First-principles data

tetragonal GdAu2Si2 [I4/mmm, no. 139], (1 0 0) facet, 6.3 Å film by DFT (PBEsol) → density of states within about 0.2 eV of the Fermi level 0.738 states/eV per atom, spin polarisation near the Fermi level -29.92 %, largest spin moment on one atom 6.989 μB
NiAs-type NiPo, (10-10) facet, 10.8 Å film by DFT (PBEsol) → density of states within about 0.2 eV of the Fermi level 0.572 states/eV per atom
monoclinic ZrMoS2Te2 [Cm, no. 8] by MGGAC → density of states within about 0.2 eV of the Fermi level 0.603 states/eV per atom
hexagonal ScAgGe [P-6m2, no. 187] by DFT (PBEsol) → density of states within about 0.2 eV of the Fermi level 0.283 states/eV per atom, shear modulus (Hill average) 53.93 GPa, Young's modulus (Hill average) 136.9 GPa, elastic constant C11 193.3 GPa, elastic constant C12 95.58 GPa, elastic constant C13 55.35 GPa
Hf2AlC MAX phase, (10-10) facet, 14.0 Å film by TM → density of states within about 0.2 eV of the Fermi level 0.456 states/eV per atom
Sr6Pt2Au [P-31m], (11-20) surface, 11.1 Å film by r²SCAN+SOC (remark: doubtful) → density of states within about 0.2 eV of the Fermi level 0.517 states/eV per atom
tetragonal BaCaGa [P4/nmm, no. 129], (1 0 1) facet, 17.2 Å film by rVV10 → density of states within about 0.2 eV of the Fermi level 1.541 states/eV per atom
monoclinic FeCo2Pt5Ni2 [P2/m, no. 10], (1 1 0) facet, 4.6 Å film by DFT (PBEsol) → density of states within about 0.2 eV of the Fermi level 1.245 states/eV per atom, spin polarisation near the Fermi level -50.15 %, largest spin moment on one atom 3.162 μB
tetragonal SrCa2Au3 [P4/mmm, no. 123] by HSE06 hybrid DFT → density of states within about 0.2 eV of the Fermi level 0.601 states/eV per atom
anticotunnite Mg2Si, (0 0 1) facet, 16.0 Å film by optB86b-vdW → density of states within about 0.2 eV of the Fermi level 0.194 states/eV per atom
trigonal In3Sb2 [P-3m1, no. 164] by r²SCAN+SOC → density of states within about 0.2 eV of the Fermi level 0.340 states/eV per atom
monoclinic WIrRh [P2_1/m, no. 11], (0 1 0) facet, 4.3 Å film by mBEEF → density of states within about 0.2 eV of the Fermi level 1.008 states/eV per atom
Sc8C2O [C2/m], (110) surface, 16.8 Å film by HSEsol → density of states within about 0.2 eV of the Fermi level 0.748 states/eV per atom
hexagonal Zr2TiAl3 [P6_3/mmc, no. 194], (10-10) facet, 4.7 Å film by r²SCAN+SOC → density of states within about 0.2 eV of the Fermi level 1.208 states/eV per atom
cubic TiPtCuAl [F-43m, no. 216] by DFT (PBEsol) → density of states within about 0.2 eV of the Fermi level 0.401 states/eV per atom, mean Fermi velocity 2.645 10⁵ m/s, shear modulus (Hill average) 44.22 GPa, Young's modulus (Hill average) 122.6 GPa, elastic constant C11 195.0 GPa, elastic constant C12 172.0 GPa
rhombohedral Sc4PdCu2Ga [R-3m, no. 166], (10-10) facet, 6.6 Å film by r2SCAN meta-GGA → density of states within about 0.2 eV of the Fermi level 0.673 states/eV per atom
orthorhombic Ag2Cu [Fmmm, no. 69], (1 1 0) facet, 7.6 Å film by HSE06 hybrid DFT → density of states within about 0.2 eV of the Fermi level 0.257 states/eV per atom
tetragonal LaCo2P2 [P4/nmm, no. 129], (1 0 0) facet, 8.0 Å film by r²SCAN+rVV10 (remark: doubtful) → density of states within about 0.2 eV of the Fermi level 0.520 states/eV per atom, largest spin moment on one atom 1.287 μB
tetragonal YZnNiGe2 [I-4m2, no. 119] by r²SCAN+rVV10 → density of states within about 0.2 eV of the Fermi level 0.218 states/eV per atom
tetragonal TaRu2Ge [I4/mmm, no. 139], (1 0 0) facet, 4.1 Å film by DFT (PBEsol) → density of states within about 0.2 eV of the Fermi level 0.851 states/eV per atom
rhombohedral Y4N3 [R-3m, no. 166], (11-20) facet, 8.6 Å film by DFT-LDA → density of states within about 0.2 eV of the Fermi level 0.723 states/eV per atom
In5P2Sb3, slab cut parallel to the (010) plane, about 9 Å thick (on the ordered crystal's own axes), with Al for the outermost In by HSE06 hybrid DFT → density of states within about 0.2 eV of the Fermi level 0.329 states/eV per atom
NbWS2Te2 [Cm], sheet, 1 layer by r²SCAN+D3(BJ)-ATM → density of states within about 0.2 eV of the Fermi level 0.601 states/eV per atom
tetragonal Sr2Ag [I4/mcm, no. 140], (1 0 1) facet, 10.5 Å film by HSE06 hybrid DFT → density of states within about 0.2 eV of the Fermi level 0.763 states/eV per atom
rhombohedral Sc4HfAl2 [R-3m, no. 166], (10-11) facet, 4.1 Å film by r²SCAN+SOC → density of states within about 0.2 eV of the Fermi level 1.761 states/eV per atom
Ta3W [R-3m], (0001) surface, 5.6 Å film by r²SCAN+SOC → density of states within about 0.2 eV of the Fermi level 1.016 states/eV per atom
YPd2Sb, slab cut parallel to the (11-20) plane, about 11 Å thick (on the ordered crystal's own axes), with Ag for the outermost Pd by SG4 → density of states within about 0.2 eV of the Fermi level 0.500 states/eV per atom
tetragonal CaLa2As2 [P4/mbm, no. 127] by r2SCAN meta-GGA → density of states within about 0.2 eV of the Fermi level 0.338 states/eV per atom
Ca2Sn2AsP, slab cut parallel to the (110) plane, about 12 Å thick, with Y for the outermost Ca by r2SCAN meta-GGA (remark: doubtful) → density of states within about 0.2 eV of the Fermi level 0.181 states/eV per atom
CaIrNiP2 [I-4m2], (100) surface, 7.9 Å film by TM → density of states within about 0.2 eV of the Fermi level 0.439 states/eV per atom
Hf4InSn [P4/mcc], (101) surface, 8.6 Å film by HSE06 hybrid DFT → density of states within about 0.2 eV of the Fermi level 0.542 states/eV per atom
orthorhombic Zr2ZnN [Cmcm, no. 63], (1 0 0) facet, 6.5 Å film by HSE06 hybrid DFT (remark: doubtful: the cells may differ in a second way, such as a distortion that only some of them made, so their differences needn't come from the stated change) → density of states within about 0.2 eV of the Fermi level 0.545 states/eV per atom